- initially bare amorphous Al2O3, after replacing 2.7 O per nm² by 2 F each, 1.11 nm² cell: RPBE//r2SCAN+rVV10 (remark: a rebuilt layer, which a real surface needn't reach; one patch of a glass that a learned potential made; the slab may be too thin) modification-induced vacuum level shift, measured against the potential deep inside the slab 1.24 eV